First-principles data

GaNbO4 (gallium niobate) in P2_1/c by r2SCAN => heat of formation -2.41 eV per atom